{"formula": "orthorhombic perovskite RbNbO3", "xc": "r²SCAN", "highest vibration at Γ, without the longitudinal shift [cm⁻¹]": 641, "strongest Raman line between 120 and 400 cm⁻¹ [cm⁻¹]": 347, "scattering efficiency of the strongest Raman line between 120 and 400 cm⁻¹ [10⁻⁹ per cm and steradian]": 489.0, "scattering efficiency of all the Raman lines between 120 and 400 cm⁻¹, longitudinal ones aside [10⁻⁹ per cm and steradian]": 1270.9, "share of the strongest Raman line between 120 and 400 cm⁻¹ in the spectrum's area [%]": 16}